First-principles data

When an O vacancy with added 2 F near the interface of amorphous HfO2 on amorphous InGa3Zn2O8 (2.0 Å into the amorphous HfO2 from interface 1) is calculated with r2SCAN meta-GGA (remark: one site in one model; a metastable level in HSE06; the glass itself may hold the carrier; the same calculation in HSE06 missed its lab check), the E(+1/0) − EV, with EV of amorphous InGa3Zn2O8 is 0.65 eV.